{"compound": "Y2SiO4(CO3)", "space_group": "P-1", "system": "at 300 K", "method": "r²SCAN", "lattice thermal conductivity [W m-1 K-1]": 4.7, "lattice thermal conductivity without isotope scattering [W m-1 K-1]": 4.7, "κL at 100 nm grain size [W m-1 K-1]": 3.4, "lattice contribution to the thermal diffusivity [mm²/s]": 2.0, "constant-volume heat capacity [MJ/(m³ K)]": 2.38, "specific-heat-weighted anharmonic phonon linewidth in percent of frequency": 1.5}
{"compound": "K₄Mn₃F₁₂", "space_group": "I4₁/amd, #141", "method": "HSE", "high-frequency dielectric constant": 2.20, "index of refraction (n)": 1.48, "linear birefringence": 0.064, "reflectance R (hν < Eg)": 0.038, "optical polarizability [Å³ per formula unit]": 19.4}